First-principles data

Ru(cyclo[CCHCHCHCH]) adsorbed on Ru(0001) precovered with 3.9 N per nm² (1.02 nm² cell) was studied in RPBE//rev-vdW-DF2 (remark: the same calculation in rev-vdW-DF2 missed its lab check on clean surfaces; the layer rearranges into a higher form than its reference, and a lower one may exist; the search may have missed a lower arrangement of the layer; it binds differently on the clean surface), where its weakening of adsorption relative to the clean surface (positive if weaker) equals 0.31 eV. Within RPBE//rev-vdW-DF2, Mo(CH2CHCH2)Cp(CO)2 adsorbed on Mo(110) precovered with 4.6 H per nm² (1.75 nm² cell) (remark: the same calculation in rev-vdW-DF2 missed its lab check on clean surfaces; a bond is so stretched that an adsorbate may be little more than its pieces; an adsorbed state may be short-lived; it may split as it lands) is found to have a weakening of adsorption relative to the clean surface (positive if weaker) of 0.10 eV. Within rev-vdW-DF2, RhCp(CO)2 adsorbed on Rh(111) precovered with 12.7 H per nm² (1.57 nm² cell) (remark: this method missed its lab check on clean surfaces; it may split as it lands) is found to have a weakening of adsorption relative to the clean surface (positive if weaker) of 0.59 eV.